Simulation summary

At the transition-state theory on optB88-vdW//r2SCAN+rVV10 level, MoCl5 adsorbed on a full inhibitor layer of CF3C2H4SH (bound by CF3C2H4SH + OH* → C3H4SF3* + H2O; 2.7 per nm²) on a-Al2O3 slab with 7.2 surface OH per nm² (1.11 nm² supercell, gas pressure 10 Pa) (remark: not checked against measurements; one patch of a glass that a learned potential made; the slab has a lower form; with estimated vibrations) shows a common logarithm of the fraction of sites occupied by the intact molecule at equilibrium at 400 °C, disregarding reactions of -1.1.

At the transition-state theory on rev-vdW-DF2//r2SCAN+rVV10 level, bis(ethylcyclopentadienyl)ruthenium adsorbed on β-Si3N4(0001) surface with OH and NH densities of 6.0 and 6.0 nm⁻², respectively (1.50 nm² supercell, gas pressure 10 Pa) (remark: not checked against measurements; the slab has a lower form) shows a common logarithm of the fraction of sites occupied by the intact molecule at equilibrium at 250 °C, disregarding reactions of -7.4.

According to transition-state theory on r2SCAN+rVV10, trimethylindium adsorbed on a full inhibitor layer of (dimethylamino)trimethylsilane (bound by SiMe3(NMe2) + H* → SiC3H9* + C2H7N; 2.8 per nm²), less one molecule per cell, on a-SiO2 slab with 4.1 surface OH per nm² (1.45 nm² supercell, gas pressure 10 Pa) (remark: not checked against measurements; one patch of a glass that a learned potential made; the slab has a lower form; with estimated vibrations) has a common logarithm of the fraction of sites occupied by the intact molecule at equilibrium at 250 °C, disregarding reactions of -8.2.

At the transition-state theory on rev-vdW-DF2//r2SCAN+rVV10 level, tricarbonyl(trimethylenemethane)ruthenium adsorbed on a full inhibitor layer of 2,2,6,6-tetramethyl-3,5-heptanedione (enol) (bound by Hthd → C11H19O2* + ½ H2; 1.9 per nm²), less one molecule per cell, on Ru(0001) (clean surface) (1.57 nm² supercell, gas pressure 10 Pa) (remark: not checked against measurements; with estimated vibrations) shows a common logarithm of the fraction of sites occupied by the intact molecule at equilibrium at 250 °C, disregarding reactions of -4.3.

At the transition-state theory on rev-vdW-DF2//r2SCAN+rVV10 level, HCOOH adsorbed on amorphous HfO2 with 6.7 OH per nm² (1.19 nm² cell, gas at 10 Pa) (remark: not checked against measurements; one patch of a glass that a learned potential made) shows a common logarithm of the fraction of sites occupied by the intact molecule at equilibrium at 250 °C, disregarding reactions of -3.0.

According to transition-state theory on optB88-vdW//r2SCAN+rVV10, MoO2Cl2 adsorbed on a full inhibitor layer of butylphosphonic acid (bound by BuPO3H2 → PC4H10O3* + ½ H2; 5.9 per nm²), less one molecule per cell, on Mo(110) (clean surface) (1.54 nm² supercell, gas pressure 10 Pa) (remark: not checked against measurements; the adsorbed precursor has a lower state, perhaps behind a barrier; the adsorbed precursor is ionized, so this holds only at about one per cell; the reference layer relaxed to a lower form; with estimated vibrations) has a common logarithm of the fraction of sites occupied by the intact molecule at equilibrium at 400 °C, disregarding reactions of -4.5.

At the transition-state theory on r2SCAN+rVV10 level, Mo(CO)6 adsorbed on a full inhibitor layer of isopropanol (bound by iPrOH → C3H7O* + ½ H2; 4.0 per nm²) on W(110) (clean surface) (1.48 nm² supercell, gas pressure 10 Pa) (remark: not checked against measurements; it binds more strongly between the inhibitors; with estimated vibrations) shows a common logarithm of the fraction of sites occupied by the intact molecule at equilibrium at 250 °C, disregarding reactions of -9.0.

According to transition-state theory on optB88-vdW//r2SCAN+rVV10, TiCl4 adsorbed on native copper oxide modeled as Cu2O(100) with 5.6 bridging OH nm⁻² (1.43 nm² supercell, gas pressure 10 Pa) (remark: not checked against measurements; includes a rearrangement of the surface) has a common logarithm of the fraction of sites occupied by the intact molecule at equilibrium at 250 °C, disregarding reactions of -2.7.

At the transition-state theory on optB88-vdW//r2SCAN+rVV10 level, (dimethylamino)trimethylsilane adsorbed on Si(100)-(2×1), with one NH2 and one H on each dimer, and every NH2 on the same side of the row (1.18 nm² cell, gas at 10 Pa) (remark: not checked against measurements) shows a common logarithm of the fraction of sites occupied by the intact molecule at equilibrium at 250 °C, disregarding reactions of -7.3.

At the transition-state theory on rev-vdW-DF2//r2SCAN+rVV10 level, (1-ethyl-1,4-cyclohexadiene)(ethylbenzene)ruthenium adsorbed on a full inhibitor layer of 3-hexyne (bound by hexyne → C6H9* + ½ H2; 2.8 per nm²) on TiN (100), bare (1.78 nm² supercell, gas pressure 10 Pa) (remark: not checked against measurements; with estimated vibrations) shows a common logarithm of the fraction of sites occupied by the intact molecule at equilibrium at 250 °C, disregarding reactions of -9.1.

According to transition-state theory on r2SCAN+rVV10, tricarbonyl(trimethylenemethane)ruthenium adsorbed on a full inhibitor layer of (dimethylamino)trimethylsilane (bound by SiMe3(NMe2) + H* → SiC3H9* + C2H7N; 3.0 per nm²) on hydroxylated monoclinic ZrO2(-111) with 4.5 bridging OH nm⁻² (1.33 nm² supercell, gas pressure 10 Pa) (remark: not checked against measurements; with estimated vibrations) has a common logarithm of the fraction of sites occupied by the intact molecule at equilibrium at 250 °C, disregarding reactions of -10.1.